At the LAK on r2SCAN geometries level, an In atom (bonded to 5 O; 3.48 Å from the defect) at interstitial H (charge -1; as H on metal; nearest metals Ga at 1.8 Å, Zn at 1.8 Å, Zn at 2.0 Å, Ga at 2.7 Å and In at 3.5 Å) in amorphous InGaZnO₄ cooled from the melt at 270 K/ps (remark: such values missed their lab check, which had only other elements; a learned potential made the glass; usually not the lowest form at this charge) shows a ¹¹⁵In quadrupolar coupling constant C_Q of -189 MHz.

At the DFT-r2SCAN level, an In atom (neighbours O at 2.09, 2.12, 2.20 and 2.20 Å; H at 1.73 Å; nearest metal In at 3.07 Å; 1.73 Å from the defect) at interstitial H (charge -1; as H on metal; nearest metals In at 1.7 Å, In at 2.0 Å, In at 3.0 Å, In at 3.1 Å and In at 3.1 Å) in amorphous In2O3 (remark: such values missed their lab check, which had only other elements; a learned potential made the glass; usually not the lowest form at this charge; includes a lasting rearrangement of the glass) shows a ¹¹⁵In quadrupolar coupling constant C_Q of -193 MHz and a quadrupolar asymmetry parameter η_Q of 0.06.

At the LAK on r2SCAN geometries level, an In atom (bonded to 6 O; to 5 O without the defect; 2.81 Å from the defect) at interstitial H (charge -1; as a hydroxyl; nearest metals Zn at 2.7 Å, Ga at 2.7 Å, Zn at 2.7 Å, In at 2.8 Å and In at 3.0 Å) in non-crystalline In–Ga–Zn oxide with [In]:[Ga]:[Zn] = 4:2:3 (remark: such values missed their lab check, which had only other elements; a learned potential made the glass; metals trap two of the electrons, and in HSE06 such forms are almost never as stable as charge +1; includes a lasting rearrangement of the glass; the sign means little, as η is near 1) shows a ¹¹⁵In quadrupolar coupling constant C_Q of -133 MHz.

At the LAK on r2SCAN geometries level, an In atom (bonded to 6 O; 3.86 Å from the defect) at interstitial H (charge -1; as H on metal; nearest metals Ga at 1.6 Å, Ga at 2.5 Å, Ga at 2.5 Å, In at 2.9 Å and Ga at 3.2 Å) in indium gallium oxide (amorphous, 1 In per 1 Ga) (remark: such values missed their lab check, which had only other elements; a learned potential made the glass; usually not the lowest form at this charge) shows a ¹¹⁵In quadrupolar coupling constant C_Q of -174 MHz.

At the DFT-r2SCAN level, an In atom (bonded to 5 O at 2.09 to 2.18 Å) in non-crystalline In–Ga–Zn oxide with [In]:[Ga]:[Zn] = 5:1:3 (melt-quench model no. 3, without defects) (remark: such values missed their lab check, which had only other elements; a learned potential made the glass) shows a ¹¹⁵In quadrupolar coupling constant C_Q of 253 MHz and a quadrupolar asymmetry parameter η_Q of 0.86.

According to DFT-r2SCAN, an In atom (bonded to 5 O at 2.09 to 2.22 Å) in non-crystalline In–Ga–Zn oxide with [In]:[Ga]:[Zn] = 2:2:1 (melt-quench model no. 1, without defects) (remark: such values missed their lab check, which had only other elements; a learned potential made the glass) has a ¹¹⁵In quadrupolar coupling constant C_Q of -161 MHz and a quadrupolar asymmetry parameter η_Q of 0.62.

According to HSE06 on r2SCAN geometries, an In atom (bonded to 5 O; 2.79 Å from the defect) at an O vacancy holding one H (charge -1; as H on metal; the missing O was bonded to 3 In; nearest metals Ga at 1.6 Å, In at 2.1 Å, In at 2.1 Å, In at 2.2 Å and In at 3.9 Å) in non-crystalline In–Ga–Zn oxide with [In]:[Ga]:[Zn] = 10:1:1 (remark: such values missed their lab check, which had only other elements; a learned potential made the glass; it may ionize in a larger cell; metals trap two of the electrons, and in HSE06 such forms are almost never as stable as charge +1) has a ¹¹⁵In quadrupolar coupling constant C_Q of -186 MHz.

According to DFT-r2SCAN, an In atom (bonded to 5 O; to 6 O without the defect; 2.47 Å from the defect) at an O vacancy holding one H (charge +1; as H on metal; the missing O was bonded to 3 In and 1 Zn; nearest metals Zn at 2.0 Å, In at 2.2 Å, In at 2.5 Å, In at 2.5 Å and In at 3.6 Å) in non-crystalline In–Ga–Zn oxide with [In]:[Ga]:[Zn] = 3:1:2 (remark: such values missed their lab check, which had only other elements; a learned potential made the glass) has a ¹¹⁵In quadrupolar coupling constant C_Q of -162 MHz and a quadrupolar asymmetry parameter η_Q of 0.69.

According to HSE06 on r2SCAN geometries, an In atom (bonded to 6 O at 2.12 to 2.35 Å) in indium zinc oxide (amorphous, 1 In per 1 Zn) (melt-quench model no. 2, without defects) (remark: such values missed their lab check, which had only other elements; a learned potential made the glass) has a ¹¹⁵In quadrupolar coupling constant C_Q of 238 MHz.

According to DFT-r2SCAN, an In atom (bonded to 5 O; 2.87 Å from the defect) at an O vacancy (charge 0; the missing O was bonded to 3 In; nearest metals In at 1.5 Å, In at 1.9 Å, In at 2.9 Å, In at 3.5 Å and In at 3.7 Å) in amorphous In-Ga-Zn oxide (In:Ga:Zn = 4:1:1) (remark: such values missed their lab check, which had only other elements; a learned potential made the glass; the structure isn't a minimum in HSE06) has a ¹¹⁵In quadrupolar coupling constant C_Q of 253 MHz and a quadrupolar asymmetry parameter η_Q of 0.38.

At the HSE06 on r2SCAN geometries level, an In atom (bonded to 6 O; to 5 O without the defect; 2.48 Å from the defect) at interstitial H (charge -1; as a hydroxyl; nearest metals Zn at 2.2 Å, Zn at 2.3 Å, In at 2.5 Å, In at 2.6 Å and In at 2.6 Å) in indium zinc oxide (amorphous, 1 In per 3 Zn) (remark: such values missed their lab check, which had only other elements; a learned potential made the glass; it may ionize in a larger cell; metals trap two of the electrons, and in HSE06 such forms are almost never as stable as charge +1; includes a lasting rearrangement of the glass) shows a ¹¹⁵In quadrupolar coupling constant C_Q of 280 MHz.

At the LAK on r2SCAN geometries level, an In atom (bonded to 6 O; 3.51 Å from the defect) at an O vacancy holding two H (charge 0; as two H on metals; the missing O was bonded to 1 In, 1 Ga and 1 Zn; nearest metals Zn at 1.9 Å, Ga at 1.9 Å, In at 2.3 Å, Zn at 3.4 Å and Zn at 3.5 Å) in amorphous In-Ga-Zn oxide (In:Ga:Zn = 5:1:6) (remark: such values missed their lab check, which had only other elements; a learned potential made the glass) shows a ¹¹⁵In quadrupolar coupling constant C_Q of 232 MHz.

According to HSE06 on r2SCAN geometries, an In atom (bonded to 5 O at 2.08 to 2.17 Å) in non-crystalline In–Ga–Zn oxide with [In]:[Ga]:[Zn] = 2:1:1 (melt-quench model no. 2, without defects) (remark: such values missed their lab check, which had only other elements; a learned potential made the glass; the sign means little, as η is near 1) has a ¹¹⁵In quadrupolar coupling constant C_Q of 145 MHz.

At the HSE06 on r2SCAN geometries level, an In atom (bonded to 5 O at 2.09 to 2.19 Å) in amorphous In-Ga-Zn oxide (In:Ga:Zn = 1:1:4) (defect-free, quenched sample 4) (remark: such values missed their lab check, which had only other elements; a learned potential made the glass) shows a ¹¹⁵In quadrupolar coupling constant C_Q of 318 MHz.

At the LAK on r2SCAN geometries level, an In atom (bonded to 6 O; 2.48 Å from the defect) at interstitial H (charge +1; as a hydroxyl; nearest metals Ga at 2.4 Å, Ga at 2.5 Å, In at 2.5 Å, Ga at 2.8 Å and Ga at 2.9 Å) in indium gallium oxide (amorphous, 1 In per 5 Ga) (remark: such values missed their lab check, which had only other elements; a learned potential made the glass) shows a ¹¹⁵In quadrupolar coupling constant C_Q of -158 MHz.

According to LAK on r2SCAN geometries, an In atom (bonded to 7 O; 2.93 Å from the defect) at interstitial H (charge -1; as a hydroxyl; nearest metals In at 2.5 Å, In at 2.6 Å, In at 2.7 Å, Zn at 2.8 Å and In at 2.8 Å) in amorphous In-Ga-Zn oxide (In:Ga:Zn = 3:1:1) (remark: such values missed their lab check, which had only other elements; a learned potential made the glass; metals trap two of the electrons, and in HSE06 such forms are almost never as stable as charge +1; includes a lasting rearrangement of the glass) has a ¹¹⁵In quadrupolar coupling constant C_Q of 140 MHz.

According to DFT-r2SCAN, an In atom (with a share of the trapped electrons; neighbours O at 2.14, 2.20 and 2.23 Å; nearest metal Ga at 2.60 Å; 2.33 Å from the defect) at an O vacancy holding one H (charge -1; as H on metal; the missing O was bonded to 1 In, 1 Ga and 1 Zn; nearest metals Zn at 1.8 Å, In at 2.3 Å, Ga at 2.8 Å, Zn at 3.2 Å and Ga at 3.5 Å) in non-crystalline In–Ga–Zn oxide with [In]:[Ga]:[Zn] = 1:3:2 (remark: such values missed their lab check, which had only other elements; a learned potential made the glass; metals trap two of the electrons, and in HSE06 such forms are almost never as stable as charge +1; includes a lasting rearrangement of the glass) has a ¹¹⁵In quadrupolar coupling constant C_Q of -472 MHz and a quadrupolar asymmetry parameter η_Q of 0.03.

According to DFT-r2SCAN, an In atom (bonded to 5 O; 2.50 Å from the defect) at interstitial H (charge +1; as a hydroxyl; nearest metals Zn at 2.4 Å, In at 2.5 Å, Ga at 2.5 Å, Ga at 2.5 Å and Zn at 2.6 Å) in non-crystalline In–Ga–Zn oxide with [In]:[Ga]:[Zn] = 2:1:2 (remark: such values missed their lab check, which had only other elements; a learned potential made the glass) has a ¹¹⁵In quadrupolar coupling constant C_Q of 337 MHz and a quadrupolar asymmetry parameter η_Q of 0.33.

According to DFT-r2SCAN, an In atom (bonded to 5 O; 3.18 Å from the defect) at interstitial H (charge -1; as H on metal; nearest metals Ga at 1.6 Å, Ga at 2.9 Å, Ga at 3.1 Å, In at 3.2 Å and In at 3.2 Å) in non-crystalline In–Ga–Zn oxide with [In]:[Ga]:[Zn] = 1:4:1 (remark: such values missed their lab check, which had only other elements; a learned potential made the glass; usually not the lowest form at this charge; includes a lasting rearrangement of the glass) has a ¹¹⁵In quadrupolar coupling constant C_Q of -147 MHz and a quadrupolar asymmetry parameter η_Q of 0.66.

According to LAK on r2SCAN geometries, an In atom (with a share of the trapped electrons; neighbours O at 2.10, 2.16, 2.22 and 2.31 Å; nearest metal In at 2.82 Å; 5.3 Å from the defect) at interstitial H (charge -1; as a hydroxyl; nearest metals In at 2.6 Å, In at 2.7 Å, In at 2.9 Å, In at 2.9 Å and Ga at 3.2 Å) in non-crystalline In–Ga–Zn oxide with [In]:[Ga]:[Zn] = 3:2:1 (remark: such values missed their lab check, which had only other elements; a learned potential made the glass; it may ionize in a larger cell; metals trap two of the electrons, and in HSE06 such forms are almost never as stable as charge +1) has a ¹¹⁵In quadrupolar coupling constant C_Q of 383 MHz and a quadrupolar asymmetry parameter η_Q of 0.64.